Computed values

When Mg substituting for Fe in L12 Fe3Ga (space group Pm-3m) (1 in 24) is calculated with DFT (PBEsol), the lattice constant a is 3.614 Å, the mean distance from the doped site to its 12 nearest neighbours is 2.614 Å and the change in volume per atom is 1.296 %.
We ran DFT-LDA on orthorhombic MgCdZn₃Te₅(100) (space group No. 44) (8.8-Å-thick slab) and found that its electron affinity is 3.61 eV.
We ran HSE06 hybrid DFT on neutral V_Sn in tetragonal SnSi₅C₆ (space group No. 115) (48 atoms per supercell) and found that its calculated gap between filled and empty levels is 0.000 eV.
We ran DFT-LDA on a sheet of In4S2Se3Te (space group Pm) (1 layer) and found that its calculated smallest direct gap is 0.566 eV.
When tetragonal NbPdZn₂ (space group No. 123) is calculated with r2SCAN meta-GGA, the density of states within about 0.2 eV of the Fermi level is 0.420 states/eV per atom and the mean Fermi velocity is 5.686 10⁵ m/s.
When neutral Zn_Hg in rhombohedral HgZn₃S₃Se (space group No. 160) (32-atom supercell, referenced to the pure elements) is calculated with HSE06 hybrid DFT, the defect formation energy is -1.49 eV.
We ran r2SCAN meta-GGA on neutral V_Pd (5-fold site) in tetragonal Y₂Pd₃CuGa₄ (space group No. 115) (30 atoms per supercell) and found that its density of states within about 0.4 eV of the Fermi level is 0.533 states/eV per atom.
We ran PET-OMAD-S+D3(BJ) (machine-learned potential) on triclinic ScSe₂ (space group No. 2) and found that its volume is 22.6 Å³ per atom.
When neutral Vac_S (site 1 of 3) in monoclinic Ba₂VS₄ (space group No. 11) (28-atom supercell, referenced to the pure elements) is calculated with PET-OMat-S (machine-learned potential), the defect formation energy is 3.03 eV.
When neutral V_Au in trigonal BaCaAu₂Sb₂ (space group No. 164) (24-atom supercell, referenced to the pure elements) is calculated with DFT (PBEsol), the defect formation energy is 0.73 eV.
When tetragonal Ag₂AlGaTe₄ (space group No. 82) is calculated with AM05 (remark: doubtful: it includes the strain energy of another functional's geometry), the energy of formation is -0.26 eV per atom.
When Ca substituting for Sr (site 1 of 2) in BaSr3Ti4O12 (space group P4/mmm) (1 in 6) is calculated with optB86b-vdW (remark: doubtful: it includes the strain energy of another functional's geometry), the substitution energy is 0.42 eV.
We ran r2SCAN+SOC on TaWN2 (space group Cmc21) (remark: doubtful: it includes the strain energy of another functional's geometry) and found that its energy of formation is -0.74 eV per atom.
We ran MACE-MPA-0 (machine-learned potential) on Pt substituting for Au in AuCu (space group R-3m) (1 in 16) and found that its substitution energy is -0.31 eV.
When orthorhombic BaHfSe₃ (space group No. 63) is calculated with optB88-vdW, the mean electron mass is 0.24 electron masses.
When orthorhombic V₅Cu(010) (space group No. 65) (12.0-Å-thick slab) is calculated with HSE06 hybrid DFT, the work function is 4.62 eV.